DFT results

crystal; system; functional; remark; harmonic vibrational wavenumber ν̃ [cm⁻¹]
low-cristobalite SiO₂(101) (single-silanol coverage: 4.9 nm⁻²); band of the Hf-O stretch of OH bonded to Hf and In (one mode per cell) at the reacting site after the step Hf-O-H* + InMe3 → Hf-O-InMe2* + CH4 (earlier: HfCl4 binds at O-H and loses Cl as HCl, then H2O replaces the grafted group's Cl with OH, releasing HCl (three times)), 1.6 nm² cell; r2SCAN+rVV10; "such values missed their lab check in r2SCAN+rVV10; the product may have lower forms"; 553